harmonic transition-state theory on r2SCAN+rVV10//rev-vdW-DF2 run on the reaction MoO2(acac)2* → MoO2(CH3C(O)CC(CH3)O)(acac)* + H* on Mo(110) precovered with 9.1 NH per nm², 1.75 nm² cell, acac: acetylacetonate (remark: the same calculation in rev-vdW-DF2 missed its lab check on clean surfaces' barriers; the layer rearranges into a higher form than its reference, and a lower one may exist; the layer has a lower arrangement that the search missed; may be too fast, as any rise to the separated fragments isn't counted) finished: log10 of the forward rate constant in s⁻¹ at 200 °C = 5.5, log10 of the forward rate constant in s⁻¹ at 300 °C = 6.8, log10 of the forward rate constant in s⁻¹ at 400 °C = 7.8